Within vdW-DF2, tetragonal intermetallic Fe₇Pd [I4/mmm] is found to have a DOS near EF (about ±0.2 eV) of 0.864 states/eV per atom, a spin polarization around the Fermi energy of -48.89 % and a largest on-site spin moment of 2.694 μB.
cubic chromium gallium germanide (Cr₆GaGe) [Pm3̄] (+2.4% (001) biaxial strain) was studied in r²SCAN-L, where its DOS near EF (about ±0.2 eV) equals 0.804 states/eV per atom.
hexagonal intermetallic Ta₂Ir₃Co₃ [P6̄m2] was studied in PET-OMat-S (machine-learned potential), where its single-crystal elastic constant C44 equals 106.3 GPa, its Poisson's ratio (Voigt–Reuss–Hill average) equals 0.287, its polycrystalline longitudinal elastic wave velocity vl equals 5.093 km/s, its shear sound speed (polycrystalline) equals 2.785 km/s and its Debye temperature ΘD from the average sound velocity equals 385.6 K.
trigonal magnesium tin bromide (MgSnBr₆) [P312] was studied in HSE06, where its calculated Eg^dir equals 1.703 eV, its G_VRH equals 14.60 GPa, its modulus of elasticity (Hill average) equals 37.33 GPa, its single-crystal elastic constant C11 equals 46.44 GPa, its single-crystal elastic constant C12 equals 18.32 GPa and its single-crystal elastic constant C13 equals 17.23 GPa.